Computed values

- the reaction CHOH* → HCO* + H* on Ru(10-11): optB88-vdW//rev-vdW-DF2 (remark: not checked against measurements) ΔE_r (each adsorbed species calculated separately) -0.98 eV